Computed values

V4AuC2S [P-6m2]; r²SCAN; electronic DOS in a window of about ±0.2 eV centered on the Fermi energy 0.670 states/eV per atom
ordered Hf0.25Ti0.75Ge0.5Si1.5 [C2], neutral silicon vacancy defect (next to 4 Ge, 1 Hf, 5 Si and 4 Ti), 36-atom simulation cell; HSE; electronic DOS in a window of about ±0.4 eV centered on the Fermi energy 0.322 states/eV per atom